v2-sregTM gives Au substituting for Zn (site 4 of 5) in Ba2Zn7Al (space group P-4m2) (7.14% Au) a density of states within about 0.4 eV of the Fermi energy of 0.601 states/eV per atom.
GGA-PBEsol gives the (11-20) surface of Sr2FeAuO6 (space group R-3) (8.4 Å film) (remark: not the ground state) a surface energy of 0.56 J/m².
r2SCAN+rVV10 gives a Mo-for-Fe substitution (MoFe) (site 1 of 2) in Ni₁₅Fe₄Mn (space group P4/mmm, No. 123) (25% Mo) a density of states within about 0.4 eV of the Fermi energy of 0.643 states/eV per atom, a spin polarisation near the Fermi level of -31.69 %, a total magnetization of the cell of 22.27 Bohr magnetons and a max. atomic spin moment ms of 3.758 Bohr magnetons.
HSE predicts that Ba2AuIn4Ge3 (space group P-4m2) has a formation energy of -0.39 eV atom⁻¹.